Task: estimate the r2SCAN meta-GGA result for Ge3Si2C3 [Fmm2, orthorhombic].
Answer: lowest optical phonon frequency at Γ (imaginary shown as negative) 175.2 cm^-1